1. NiCu2 (I4/mmm, No. 139), -2.4% uniaxial strain along [110]: AM05 lowest optical-branch frequency at the BZ center (negative for an imaginary mode) 159.3 cm-1
2. TiPt2Al (Fm-3m, No. 225): r²SCAN atomic volume 15 Å³ per atom
3. Zr6N (P-31m, No. 162): r²SCAN-L atomic volume 21 Å³ per atom
4. TiP2O6F2 (P-3m1, No. 164), +0.75% biaxial strain in the (0001) plane: r²SCAN+D3(BJ) (remark: without LO-TO splitting) top zone-centre optical mode 1160 cm-1
5. InSnGaF6 (P3, No. 143): HSE06 calculated Eg^dir 4.046 eV, direction-averaged hole mass mh (harmonic mean) 2.314 m0
6. NaKSe (F-43m): PBEsol lowest optical-branch frequency at the BZ center (negative for an imaginary mode) 124.9 cm-1
7. Sn2TiO4 (P-3m1, No. 164): CAM-B3LYP (remark: without LO-TO splitting) top zone-centre optical mode 745 cm-1
8. hcp Mg: WC DOS near EF (about ±0.2 eV) 0.407 states/eV per atom, mean Fermi speed 9.189 10⁵ m/s, Drude ħω_p (rms average over x, y and z) 7.782 eV, ωp (basal plane) 7.585 eV, Drude plasma energy ħω_p along the c axis 8.162 eV, direction-averaged ρλ 9.482 10⁻¹⁶ Ω m²